Q: What does rev-vdW-DF2//r2SCAN+rVV10 give for HBr adsorbed on α-quartz SiO2(0001) with 9.7 geminal silanols per nm² (coverage 0.70 per nm², intact) (remark: the same calculation in r2SCAN+rVV10 missed its lab check)?
A: The adsorption energy (negative if bound) is -0.21 eV.

Task: estimate the r2SCAN result for an O atom (bonded to 2 In and 2 Zn; 3.12 Å from the defect) at an O vacancy (charge 0; the missing O was bonded to 1 In and 2 Zn; nearest metals Zn at 1.4 Å, In at 1.7 Å, Zn at 1.8 Å, In at 3.2 Å and Zn at 3.5 Å) in InGaZnO$_4$ quenched into the amorphous state at 270 K ps⁻¹ (remark: such values missed their lab check; a learned potential made the glass; the structure isn't a minimum in HSE06).
Answer: quadrupole coupling C_Q of ¹⁷O 3.23 MHz and field-gradient asymmetry η 0.57

Task: estimate the r2SCAN result for Zr segregant at the Σ3 (112)[1$\bar{1}$0] STGB in bcc Mo (one solute atom per 0.73 nm²) (remark: this method missed its lab check).
Answer: segregation energy from a substitutional site in bulk Mo (negative if bound) (most stable site) -0.06 eV

Task: estimate the transition-state theory on optB88-vdW//r2SCAN+rVV10 result for methoxo(methyl)bis(methylcyclopentadienyl)hafnium adsorbed on a full inhibitor layer of butanal (bound by butanal → C4H7O* + ½ H2; 3.8 per nm²), less one molecule per cell, on bare ruthenium(0001) (1.57 nm² cell) (remark: not checked against measurements; with estimated vibrations).
Answer: Arrhenius activation energy of molecular desorption (250 °C) 1.16 eV, log10 of the rate constant of molecular desorption in s⁻¹ (150 °C) 5.0, log10 of the rate constant of molecular desorption in s⁻¹ (250 °C) 7.6 and log10 of the rate constant of molecular desorption in s⁻¹ (350 °C) 9.4